Simulation summary

PBEsol run on TaZnGaSi (space group #119) finished: N(E) within ~0.2 eV of E_F = 0.383 states/eV per atom, Fermi-surface average of v_F = 4.606 10⁵ m/s, isotropic shear modulus μ (Hill approximation) = 86.02 GPa, modulus of elasticity (Hill average) = 216.8 GPa, second-order elastic constant C11 = 255.8 GPa, second-order elastic constant C12 = 152.5 GPa